The etch reaction ZnF2(s) + 2 N2H4(g) → ZnF2(N2H4)2(g) of ZnF2 (bulk) (P42/mnm) was studied in ωB97M-V//r2SCAN+rVV10 (remark: only r2SCAN+rVV10 has a lab check's verdict), where its total reaction energy per atom removed equals 0.62 eV. The reaction Ca* + 2 F* + H(Me2amd)(g) → Ca vacancy + CaF(Me2amd)(g) + HF(g) (Me2amd = N,N'-dimethylacetamidinate) at a top Ca atom (originally bonded to 7 F) on CaF2(111) (1.52 nm² cell) was studied in r2SCAN+rVV10 (remark: this method missed its lab check on which materials etch), where its total reaction energy per atom removed equals 6.81 eV. Within rev-vdW-DF2//r2SCAN+rVV10, the reaction Al* + 3 F* + THF(g) → Al vacancy + AlF3(THF)(g) at a top Al atom (originally bonded to 3 F and 3 O) on fluorinated (0001)-oriented alpha-phase Al2O3, fluorine areal density 10.2×10¹⁴ cm⁻² (rebuilt surface geometry, in-plane cell area 1.37 nm²) (remark: not checked against measurements; the surface has many rebuilt forms, and lower ones may exist) is found to have a total reaction energy per atom removed of 2.48 eV. Within rev-vdW-DF2//r2SCAN+rVV10, the reaction Zr* + 4 F* + 4 H2O(g) → Zr(OH)4(g) + 4 HF(g) at the added Zr atom (originally bonded to 6 F) on β-ZrF4(100) with one additional formula unit of ZrF4 (cell area 1.54 nm²) (remark: r2SCAN+rVV10 missed its lab check on which materials etch) is found to have a total reaction energy per atom removed of 3.64 eV. The reaction Sr* + 2 F* + 2 HI(g) → Sr vacancy + SrI2(g) + 2 HF(g) at a top Sr atom (originally bonded to 7 F) on SrF2(111) slab (cell area 1.29 nm²) was studied in rev-vdW-DF2//r2SCAN+rVV10 (remark: r2SCAN+rVV10 missed its lab check on which materials etch), where its total reaction energy per atom removed equals 5.74 eV. The reaction Ba* + 2 F* + 2 HNMe2(g) → Ba vacancy + Ba(NMe2)2(g) + 2 HF(g) at a top Ba atom (originally bonded to 7 F) on BaF2(111) slab (cell area 1.48 nm²) was studied in r2SCAN+rVV10 (remark: this method missed its lab check on which materials etch), where its total reaction energy per atom removed equals 9.40 eV. The etch reaction MgF2(s) + 2 Hdmae(g) → Mg(dmae)2(g) + 2 HF(g) (dmae = 2-dimethylaminoethoxide) of bulk MgF2 (P42/mnm) was studied in ωB97M-V//r2SCAN+rVV10 (remark: only r2SCAN+rVV10 has a lab check's verdict), where its total reaction energy per atom removed equals 4.06 eV. Within r2SCAN+rVV10, the reaction Ni* + 2 F* + 2 H(Me2amd)(g) → Ni vacancy + Ni(Me2amd)2(g) + 2 HF(g) (Me2amd = N,N'-dimethylacetamidinate) at a top Ni atom (originally bonded to 5 F) on NiF2(110) slab (cell area 1.20 nm²) (remark: this method missed its lab check on which materials etch) is found to have a total reaction energy per atom removed of 4.81 eV. The reaction Zr* + 4 F* + 3 HBr(g) → ZrFBr3(g) + 3 HF(g) at the added Zr atom (originally bonded to 6 F) on β-ZrF4(100) with one additional formula unit of ZrF4 (cell area 1.54 nm²) was studied in rev-vdW-DF2//r2SCAN+rVV10 (remark: r2SCAN+rVV10 missed its lab check on which materials etch), where its total reaction energy per atom removed equals 2.00 eV. The etch reaction CuCl2(s) + CH3COOH(g) → CuCl(CH3COO)(g) + HCl(g) of bulk CuCl2 (C2/m) was studied in RPBE//r2SCAN+rVV10 (remark: only r2SCAN+rVV10 has a lab check's verdict), where its total reaction energy per atom removed equals 0.70 eV. Within r2SCAN+rVV10, the etch reaction Ni(s) + 2 HCl(g) + 2 PMe3(g) → NiCl2(PMe3)2(g) + H2(g) of Ni bulk crystal (Fm-3m) (remark: another spin state is close in energy) is found to have a total reaction energy per atom removed of -2.29 eV. The reaction Al* + 3 F* + 2 iPrOH(g) → AlF(OiPr)2(g) + 2 HF(g) at the added Al atom (originally bonded to 5 F) on α-AlF3(01-12) with one extra AlF3 formula unit (cell area 1.92 nm²) was studied in r2SCAN+rVV10 (remark: this method missed its lab check on which materials etch), where its total reaction energy per atom removed equals 4.47 eV. The reaction Sn* + 4 F* + 3 HBr(g) → Sn vacancy + SnFBr3(g) + 3 HF(g) at a top Sn atom (originally bonded to 5 O and 1 F) on fluorinated rutile SnO2(110), with 9.3 F per nm² (1.29 nm² cell) was studied in rev-vdW-DF2//r2SCAN+rVV10 (remark: r2SCAN+rVV10 missed its lab check on which materials etch; sensitive to the slab's thickness), where its total reaction energy per atom removed equals 3.00 eV. Within RPBE//r2SCAN+rVV10, the etch reaction LaCl3(s) + iPrOH(g) → LaCl2(OiPr)(g) + HCl(g) of bulk LaCl3 (P63/m) (remark: only r2SCAN+rVV10 has a lab check's verdict) is found to have a total reaction energy per atom removed of 1.91 eV. The reaction Ag* + Cl* + TMEDA(g) → Ag vacancy + AgCl(TMEDA)(g) (TMEDA = tetramethylethylenediamine) at a top Ag atom (originally bonded to 4 Cl) on AgCl(100) slab (cell area 1.81 nm²) was studied in r2SCAN+rVV10 (remark: not checked against measurements; the whole slab distorted, so it may not be the real surface), where its total reaction energy per atom removed equals 1.30 eV. The reaction Zr* + 4 F* + 2 Hacnac(g) → Zr vacancy + ZrF2(acnac)2(g) + 2 HF(g) (acnac = 4-iminopent-2-en-2-olate) at a top Zr atom (originally bonded to 6 F; already out on the surface, 6.4 Å from its lattice site) on fluorinated (-111) surface of monoclinic ZrO2 with 18.0 F atoms per nm² (rebuilt surface geometry, in-plane cell area 1.33 nm²) was studied in r2SCAN+rVV10 (remark: this method missed its lab check on which materials etch; the surface has many rebuilt forms, and lower ones may exist; the surface is metastable, as it has a lower form), where its total reaction energy per atom removed equals 2.45 eV. Within RPBE//r2SCAN+rVV10, the etch reaction SnF4(s) + 4 C2H6(g) → Sn(C2H5)4(g) + 4 HF(g) of SnF4 (bulk) (I4/mmm) (remark: only r2SCAN+rVV10 has a lab check's verdict) is found to have a total reaction energy per atom removed of 3.85 eV. The etch reaction CrF3(s) + 3 HCl(g) → CrCl3(g) + 3 HF(g) of CrF3 (bulk) (R-3c) was studied in rev-vdW-DF2//r2SCAN+rVV10 (remark: only r2SCAN+rVV10 has a lab check's verdict), where its total reaction energy per atom removed equals 2.44 eV. Within HSE06-D3(BJ)//r2SCAN+rVV10, the reaction Ga* + 3 F* + 2 SiBr4(g) → Ga vacancy + GaFBr2(g) + 2 SiFBr3(g) at a top Ga atom (originally bonded to 6 F) on GaF3 (01-12) facet at its site of sixfold coordination (cell area 2.01 nm²) (remark: r2SCAN+rVV10 missed its lab check on which materials etch) is found to have a total reaction energy per atom removed of 2.07 eV. The reaction Mn* + 2 Cl* + CH3COOH(g) → Mn vacancy + MnCl(CH3COO)(g) + HCl(g) at a top Mn atom (originally bonded to 5 Cl) on MnCl2(10-14) slab (cell area 1.58 nm²) was studied in HSE06-D3(BJ)//r2SCAN+rVV10 (remark: r2SCAN+rVV10 missed its lab check on which materials etch), where its total reaction energy per atom removed equals 3.21 eV. Within rev-vdW-DF2//r2SCAN+rVV10, the reaction Sc* + 3 F* + Ga(NMe2)3(g) → Sc vacancy + ScF2(NMe2)(g) + GaF(NMe2)2(g) at a top Sc atom (originally bonded to 6 F) on ScF3 (100) facet at its site of sixfold coordination (cell area 1.62 nm²) (remark: r2SCAN+rVV10 missed its lab check on which materials etch; includes a rearrangement of the surface; the vacancy's form may be peculiar to r2SCAN+rVV10) is found to have a total reaction energy per atom removed of 4.81 eV. Within RPBE//r2SCAN+rVV10, the reaction La* + 3 F* + 2 CH3SH(g) → La vacancy + LaF(SCH3)2(g) + 2 HF(g) at a top La atom (originally bonded to 9 F) on LaF3(0001) slab (cell area 1.33 nm²) (remark: r2SCAN+rVV10 missed its lab check on which materials etch) is found to have a total reaction energy per atom removed of 5.06 eV. Within rev-vdW-DF2//r2SCAN+rVV10, the reaction Fe* + 2 HCl(g) + PMe3(g) → FeCl2(PMe3)(g) + H2(g) at the added Fe atom (originally bonded to 4 Fe) on Fe(110) with one atom added on the surface (cell area 1.44 nm²) (remark: not checked against measurements) is found to have a total reaction energy per atom removed of -1.19 eV. Within RPBE//r2SCAN+rVV10, the reaction Hf* + 4 F* + Sn(acac)2(g) → Hf vacancy + HfF3(acac)(g) + SnF(acac)(g) at a top Hf atom (originally bonded to 6 F) on HfF4(-111) slab (cell area 1.78 nm²) (remark: r2SCAN+rVV10 missed its lab check on which materials etch) is found to have a total reaction energy per atom removed of 0.64 eV. The reaction Rh* + 3 Hacac(g) → Rh(acac)3(g) + 1.5 H2(g) at the added Rh atom (originally bonded to 3 Rh) on Rh(111) with one atom added on the surface (cell area 1.55 nm²) was studied in rev-vdW-DF2//r2SCAN+rVV10 (remark: not checked against measurements; its electronic state is in doubt; r2SCAN+rVV10's magnetism here may be an artefact), where its total reaction energy per atom removed equals -0.80 eV. Within ωB97M-V//r2SCAN+rVV10, the reaction Mg* + 2 Cl* + dmpe(g) → Mg vacancy + MgCl2(dmpe)(g) (dmpe = 1,2-bis(dimethylphosphino)ethane) at a top Mg atom (originally bonded to 5 Cl) on MgCl2(10-14) (1.56 nm² cell) (remark: not checked against measurements) is found to have a total reaction energy per atom removed of 1.64 eV. The etch reaction CdF2(s) + pyridine(g) → CdF2(py)(g) (py = pyridine) of bulk CdF2 (Fm-3m) was studied in ωB97M-V//r2SCAN+rVV10 (remark: only r2SCAN+rVV10 has a lab check's verdict), where its total reaction energy per atom removed equals 2.23 eV. The reaction Hf* + 4 Cl* + 4 NH3(g) → Hf vacancy + Hf(NH2)4(g) + 4 HCl(g) at a top Hf atom (originally bonded to 4 O and 3 Cl) on m-HfO2(-111) chlorinated to 9.2 Cl per nm² (cell area 1.31 nm²) was studied in HSE06-D3(BJ)//r2SCAN+rVV10 (remark: r2SCAN+rVV10 missed its lab check on which materials etch; includes the strain of a crowded layer; may include a rearrangement of the surface), where its total reaction energy per atom removed equals 6.11 eV. The etch reaction NiO(s) + 2 Htfac(g) → Ni(tfac)2(g) + H2O(g) (tfac = trifluoroacetylacetonate) of NiO (bulk) (Fm-3m) was studied in ωB97M-V//r2SCAN+rVV10 (remark: only r2SCAN+rVV10 has a lab check's verdict; another spin state is close in energy), where its total reaction energy per atom removed equals 0.53 eV. Within ωB97M-V//r2SCAN+rVV10, the reaction Hf* + 4 F* + HCOOH(g) → Hf vacancy + HfF3(HCOO)(g) + HF(g) at a top Hf atom (originally bonded to 6 F) on amorphous HfOF2 (1.39 nm² cell) (remark: r2SCAN+rVV10 missed its lab check on which materials etch; one site of one small amorphous model) is found to have a total reaction energy per atom removed of 3.22 eV. The etch reaction PbF2(s) + 2 HCl(g) → PbCl2(g) + 2 HF(g) of PbF2 (bulk) (Fm-3m) was studied in ωB97M-V//r2SCAN+rVV10 (remark: only r2SCAN+rVV10 has a lab check's verdict), where its total reaction energy per atom removed equals 1.68 eV. The reaction Y* + 3 F* + H2(g) → Y vacancy + YHF2(g) + HF(g) at a top Y atom (originally bonded to 3 O and 3 F) on F-covered bixbyite Y2O3(111) with 3.1 F atoms per nm² (cell area 1.94 nm²) was studied in ωB97M-V//r2SCAN+rVV10 (remark: r2SCAN+rVV10 missed its lab check on which materials etch), where its total reaction energy per atom removed equals 11.30 eV.